DFT results

InNbC2 (P6_3mc, no. 186), +2.4% biaxial strain parallel to (11-20), zero out-of-plane strain
functional: GGA-PBEsol
remark: doubtful
hole effective mass (harmonic mean over directions): 0.761 m₀
energy relative to the unstrained structure: 16.08 meV atom⁻¹

SnGeSiN4 (Pm), -1.2% biaxial strain in the (100) plane
functional: GGA-PBE
remark: doubtful
hole effective mass (harmonic mean over directions): 4.418 m₀

Mg2Zn3O5 (R3m), -1.5% biaxial strain in the (11-20) plane
functional: GGA-PBEsol
hole effective mass (harmonic mean over directions): 0.751 m₀
energy relative to the unstrained structure: 3.805 meV atom⁻¹
mean in-plane stress (negative in compression): -3.214 GPa

CaPbF4 (R-3m, no. 166)
functional: GGA-PBE
hole effective mass (harmonic mean over directions): 4.649 m₀